ordered ZnSe0.5Te0.5 in P-4m2 was studied in GGA-PBE, where its average volume per atom equals 26.3 Å3/atom.

Within r²SCAN, CdIn4As4S in R3m is found to have an average volume per atom of 28.0 Å3/atom.

Y2Zr3Al3 in Amm2 (-1% biaxial strain in the (010) plane) was studied in MACE-MPA-0 (machine-learned potential) (remark: doubtful: it relaxed to a cell whose proportions differ from the given one's by over 8%), where its average volume per atom equals 22.1 Å3/atom.

Within rev-vdW-DF2, MoReS2Te2 in P-6m2 (1.5 GPa) is found to have an average volume per atom of 21.3 Å3/atom.

Ga4Se3S in P3m1 was studied in PBE+D3(BJ), where its average volume per atom equals 23.7 Å3/atom.

BST50 (BaSrTi2O6) in P4/mmm ((110)-plane biaxial strain: +1.2%) was studied in PET-OMat-S (machine-learned potential), where its average volume per atom equals 12.9 Å3/atom.

Within rev-vdW-DF2, nickel phosphorus triselenide (NiPSe3) in R3 ((0001)-plane biaxial strain: -1.5%) is found to have an average volume per atom of 20.5 Å3/atom.

FeIrMn2 in Fm-3m (+0.5% uniaxial strain parallel to [001]) was studied in GGA-PBE, where its average volume per atom equals 12.7 Å3/atom.

ordered Ge0.5Si0.5C in R3m was studied in PET-OMat-S (machine-learned potential), where its average volume per atom equals 11.3 Å3/atom.

Within GGA-PBEsol, CrAl2B2 in Imm2 is found to have an average volume per atom of 11.4 Å3/atom.

Within PET-OMat-S (machine-learned potential), GaAl3PSb2As in Pm is found to have an average volume per atom of 25.9 Å3/atom.

ZrV6Pb2O18 in P1 was studied in PBE+U, where its average volume per atom equals 12.4 Å3/atom.